Simulation summary

## monoclinic GaLaSe2 (P21, monoclinic)
rMS-RPBEl results
cell volume per atom: 25 A^3/atom